Calculated properties

Pt5Pd5Co2 (C2/m, no. 12) by r2SCAN + spin-orbit coupling => anisotropy constant K 0.12 MJ/m³, anisotropy energy E_ani 0.066 meV per magnetic atom
CoCrSi2 (P2_1, no. 4) by r2SCAN + spin-orbit coupling => Cr orbital moment for magnetization along the a axis 0.009 Bohr magnetons, Co orbital moment for magnetization along the a axis -0.005 Bohr magnetons, orbital moment per Cr atom (M ∥ c) 0.005 Bohr magnetons, orbital moment per Co atom (M ∥ c) -0.003 Bohr magnetons
Y2Ba2O5 (C2/m, no. 12), barium-on-yttrium antisite (Ba_Y) by r2SCAN with HSE06 band edges (remark: further charges may be stable) => acceptor ionization energy (0/1−) 1.31 eV, (0/1−) level's depth below the conduction band minimum 3.04 eV
AgKO (I4/mmm, no. 139), barium-on-potassium substitution (Ba_K), in the growth environment that most promotes this defect by r2SCAN with HSE06 band edges (remark: further charges may be stable) => E_f(q = +1, EF = E_VBM) -0.91 eV
tetragonal ZnP2(001) covered by tetragonal NbP(001) by r2SCAN+rVV10 (remark: this method failed a lab check: work of separation) => work per unit area to separate the interface into two free surfaces 0.67 J/m2
GeAt4O12 (P-1, no. 2), nickel-on-astatine substitution (Ni_At), 2i site at (0.01, 0.72, 0.33) by r2SCAN with HSE06 band edges => (1+/0) level relative to the valence band maximum 0.89 eV
IrSc2O6 (P4_2/mnm, no. 136) by r2SCAN => magnitude of e²qQ/h at the Ir site 35.8 MHz, maximum iridium nuclear quadrupole resonance (NQR) frequency 17.9 MHz
SnCrTl2Br6 (P-1, no. 2) by r2SCAN+U+rVV10 => electron effective mass along b 1.2 m₀, effective electron mass at 5° to the a direction 15 m₀
Cs3(B12H12)Br (R-3m), at 300 K by r2SCAN => frequency below which phonons contribute 50% of κL 27 cm-1, frequency below which phonons contribute 90% of κL 59 cm-1
Ga7Fe5La (Imm2, no. 44) by r2SCAN + spin-orbit coupling => anisotropy constant K 0.094 MJ/m³, anisotropy energy E_ani 0.023 meV per magnetic atom
anhydrite II (anhydrous calcium sulfate), T = 300 K by r2SCAN => lattice thermal conductivity κL of an individual 100 nm crystallite along the a axis 4.8 W m-1 K-1, b-axis κph within one 100 nm crystallite 5.4 W m-1 K-1, c-axis κph within one 100 nm crystallite 4.8 W m-1 K-1
Mg2BrCl3 (R-3m, no. 166), bromine interstitial (Br_i) by r2SCAN+rVV10 with HSE06 band edges => acceptor ionization energy (0/1−) 2.63 eV